Compound  Theory  Remark  Distance to the nearest Al atom (at its lowest site) [Å]  Height above the clean surface's outermost atom (at its lowest site) [Å]  Magnitude of its Hirshfeld spin moment (at its lowest site) [μB]
Nb adatom on Al(111)  r2SCAN+rVV10  functionals disagree on its spin  2.56  1.86  2.33